Calculated properties

complexation equilibrium [Sc(C2H5NO2)(OH)(H2O)4]²⁺ + C2H4NO2⁻ ⇌ [Sc(C2H4NO2)2(H2O)3]⁺ + 2 H2O in water, ligand, in any protonation state: glycinate by ωB97M-V/C-PCM//B3LYP-D4 with no outer waters (remark: the same calculation in ωB97M-V/SMD missed its lab check) → base-10 logarithm of the binding constant K at 25 °C 14.6